## YCoGaTe5 (No. 12)
r2SCAN+rVV10 results
remark: the magnetic order is undecided
energy change from FM to the most stable non-FM ordering: -2 meV per magnetic atom

## RuVO5 (No. 13)
r2SCAN+rVV10 results
energy change from FM to the most stable non-FM ordering: -141 meV per magnetic atom

## Ni3TiO5 (No. 166)
r2SCAN+U results
remark: the magnetic order is undecided
energy change from FM to the most stable non-FM ordering: -51 meV per magnetic atom

## TiNb4Te2S6 (No. 194)
r²SCAN results
energy change from FM to the most stable non-FM ordering: -50 meV per magnetic atom

## MgMn3Al2Ge2 (P-4m2)
r²SCAN results
energy change from FM to the most stable non-FM ordering: -41 meV per magnetic atom

## CrH3 (R-3c)
r2SCAN+rVV10 results
energy change from FM to the most stable non-FM ordering: -172 meV per magnetic atom

## Mn12RuSn3 (No. 229)
r²SCAN results
energy change from FM to the most stable non-FM ordering: -146 meV per magnetic atom

## LiNiO2 (I41/amd)
r2SCAN+U results
energy change from FM to the most stable non-FM ordering: -6.9 meV per magnetic atom

## Na2CuCoF7 (No. 15)
r2SCAN+U results
energy change from FM to the most stable non-FM ordering: -37 meV per magnetic atom

## LuFe2GeC (Cmcm)
r²SCAN results
energy change from FM to the most stable non-FM ordering: -165 meV per magnetic atom

## CoPdS2 (C2)
r²SCAN results
energy change from FM to the most stable non-FM ordering: -84 meV per magnetic atom

## K3Mg2Mn4Zn6P9 (No. 8)
r²SCAN results
energy change from FM to the most stable non-FM ordering: -174 meV per magnetic atom

## BaLa2MnO6 (Cmcm)
r2SCAN+U results
energy change from FM to the most stable non-FM ordering: -44 meV per magnetic atom

## MnFeCo2Al3 (No. 107)
r²SCAN results
energy change from FM to the most stable non-FM ordering: -21 meV per magnetic atom

## Ce6Fe2Ga (No. 12)
r²SCAN results
remark: the magnetic order is undecided
energy change from FM to the most stable non-FM ordering: 0.0 meV per magnetic atom

## Mn2FeOsO6 (R3)
r2SCAN+U results
energy change from FM to the most stable non-FM ordering: -242 meV per magnetic atom

## rhenium tetrafluoride (ReF4) (No. 64)
r2SCAN+U+rVV10 results
energy change from FM to the most stable non-FM ordering: -62.1 meV per magnetic atom

## Zn2InCrS5 (No. 156)
r2SCAN+rVV10 results
energy change from FM to the most stable non-FM ordering: -3 meV per magnetic atom

## Zn7Fe22O40 (No. 1)
r2SCAN+U results
energy change from FM to the most stable non-FM ordering: -94 meV per magnetic atom

## Ti2OsO6 (P21/c)
r2SCAN+U results
energy change from FM to the most stable non-FM ordering: -135 meV per magnetic atom

## CrIrSi2 (No. 31)
r²SCAN results
energy change from FM to the most stable non-FM ordering: -13.5 meV per magnetic atom

## Ti3O5 (C2/c)
r2SCAN+U results
energy change from FM to the most stable non-FM ordering: -8.5 meV per magnetic atom

## K4Mg2OsTaO6F6 (I4/mmm)
r2SCAN+rVV10 results
energy change from FM to the most stable non-FM ordering: -166 meV per magnetic atom

## nickel(II) pyrophosphate (Ni2P2O7) (No. 162)
r2SCAN+U results
energy change from FM to the most stable non-FM ordering: -7.5 meV per magnetic atom